Simulation summary

Na$_{i}$ in clinopyroxene ZnSiO$_{3}$ [C2/c] was studied in r2SCAN, against HSE06's band edges, where its donor ionization energy ΔE$_{D}$ from the conduction band edge equals 0.56 eV and its ionization energy of the deepest defect level, measured from the nearer band edge equals 0.56 eV.

Ca$_{3}$GaO [Pm-3m] was studied in DFT (PBEsol), where its mass per unit volume equals 3.22 g/cm3, its energy relative to the most stable decomposition products equals 14 meV/atom and its D(E$_{F}$) equals 0.81 per eV per atom.